Compound & Symmetry & Functional & Volume per atom [Å^3/atom] \\
\hline
Au$_{2}$AgZn & R$\bar{3}$m, No. 166 & r2SCAN & 16.7 \\
K2SnSeTe & P21/m & HSE06 & 39.9 \\
Ta2Mo3 & R-3m & r2SCAN & 16.5 \\
Ca$_{4}$As$_{2}$BrI & R$\bar{3}$m, No. 166 & HSE06 & 30.0 \\
Ba$_{3}$NiRu$_{2}$Ir$_{3}$Sb$_{5}$As & P1, No. 1 & PET-OMat-S (machine-learned potential) & 24.7 \\
Y$_{2}$LuNi$_{3}$In$_{3}$ & Amm2, No. 38 & r2SCAN & 19.7 \\
Ag2CdSiS4 & I-42m & PET-MAD-S 1.6 (machine-learned potential) & 22.3 \\
Hf$_{2}$MoPtSi$_{2}$ & Pmc2$_{1}$, No. 26 & MACE-MPA-0 (machine-learned potential) & 16.4 \\
hafnium indium carbide MAX phase & - & PET-OMat-S (machine-learned potential) & 17.8 \\
CaAu2Zn5 & Immm & PBEsol & 17.7 \\
Nb$_{4}$MnFe$_{5}$Al$_{2}$ & Amm2, No. 38 & PBEsol & 13.3 \\
CdSr$_{2}$Ca$_{2}$O$_{5}$ & Cm, No. 8 & PBEsol & 14.8 \\